Calculated properties

Task: estimate the r2SCAN with semicore states result for a Zn atom (bonded to 4 O at 1.91 to 2.02 Å) in amorphous multicomponent oxide with In, Ga and Zn cations in a mole ratio of 3:1:2 (non-defective cell, melt-quench realization 5) (remark: such values missed their lab check; a learned potential made the glass).
Answer: ⁶⁷Zn NQCC (C_Q) 29.8 MHz

Q: What does HSE06 on r2SCAN geometries give for an O atom (bonded to 3 Ga; 3.08 Å from the defect) at an O vacancy holding two H (charge 0; as two H on metals; the missing O was bonded to 2 Ga and 1 Zn; nearest metals Ga at 1.8 Å, Zn at 1.9 Å, Ga at 2.2 Å, Zn at 3.2 Å and Ga at 3.2 Å) in amorphous Ga-Zn-O with Ga:Zn = 1:1 (remark: such values missed their lab check; a learned potential made the glass)?
A: The ¹⁷O QCC (C_Q) is 5.94 MHz.

Q: What does optB88-vdW//rev-vdW-DF2 give for the cyclo[CH2CH2CH2CH2CH2](a) → cyclo[CH2CH2CH2CH2CH](a) + H(a) step on a NiSi2(111) slab with Si termination (remark: the same calculation in rev-vdW-DF2 missed its lab check)?
A: The intrinsic activation energy of the surface step, from the adsorbed reactant is 1.52 eV and the TS energy vs. gas-phase reactant is 1.02 eV.

Task: estimate the transition-state theory on ωB97M-V//PBE0-D3(BJ) result for the gas-phase reaction Si(NHiPr)(NMe2)3 → Si(NH2)(NMe2)3 + propene (remark: not checked against measurements).
Answer: log10[k∞(200 °C)/s⁻¹] -19.2, log10[k∞(300 °C)/s⁻¹] -13.5 and log10[k∞(400 °C)/s⁻¹] -9.5